Task: estimate the r2SCAN+rVV10 result for scheelite-type SrZnF4(001) covered by zinc-blende beryllium telluride (100).
Answer: W_sep 1.33 J/m2, shortest distance across the interface 1.63 angstrom and interface dipole 3.11 eV

Task: estimate the r2SCAN+rVV10 result for monoclinic bismuth scandate (010) covered by cubic BaNbO3(110) (remark: this method failed a lab check: work of separation).
Answer: W_sep 2.37 J/m2

Q: What does r2SCAN+rVV10 give for rhombohedral antimony telluride (0001) covered by cubic lead sulfide (111)?
A: The W_sep is 0.324 J/m2, the shortest distance across the interface is 3.48 angstrom and the interface dipole is -0.245 eV.

Q: What does r2SCAN+rVV10 give for monoclinic Hf2Te(001) covered by fcc platinum(110)?
A: The W_sep is 3.43 J/m2, the shortest distance across the interface is 2.56 angstrom and the contact potential across the interface is 2.05 eV.

Q: What does r2SCAN+rVV10 give for hexagonal copper(I) iodide (0001)B covered by α-Cr2O3(0001), fit 2?
A: The W_sep is 0.575 J/m2, the shortest distance across the interface is 1.99 angstrom and the interface dipole is -0.683 eV.

Task: estimate the r2SCAN+rVV10 result for Im-3m Na(110) on Pmmn Ag3Sn(100), fit 2.
Answer: W_sep 1.08 J/m2, shortest distance across the interface 2.80 angstrom and contact potential across the interface -1.61 eV

Task: estimate the r2SCAN+rVV10 result for tetragonal Ba2OTe(001) covered by cubic nickel monoaluminide (110) (remark: this method failed a lab check: work of separation).
Answer: W_sep 0.530 J/m2

Q: What does r2SCAN+rVV10 give for orthorhombic niobium monoboride (010) covered by hexagonal vanadium aluminum carbide (0001), fit 4?
A: The W_sep is 4.87 J/m2, the shortest distance across the interface is 2.50 angstrom and the contact potential across the interface is 0.853 eV.

Task: estimate the r2SCAN+rVV10 result for Cu3Au-type PaIr3(100) covered by bcc sodium(100).
Answer: W_sep 2.03 J/m2, shortest distance across the interface 2.88 angstrom and contact potential across the interface -2.51 eV

Task: estimate the r2SCAN+rVV10 result for Pm-3m BaNbO3(111) on P63/mmc La(0001).
Answer: W_sep 2.34 J/m2, shortest distance across the interface 2.56 angstrom and contact potential across the interface 0.768 eV

Q: What does r2SCAN+rVV10 give for α-Ti3SiC2(0001) covered by orthorhombic Cu2SnTe3(010)?
A: The W_sep is 2.53 J/m2, the shortest distance across the interface is 2.60 angstrom and the contact potential across the interface is -0.391 eV.

Task: estimate the r2SCAN+rVV10 result for Pmc21 AlInN2(010) [wurtzite (10-10)] on P21/c TaON(100).
Answer: W_sep 0.705 J/m2, shortest distance across the interface 2.20 angstrom and interface dipole -0.818 eV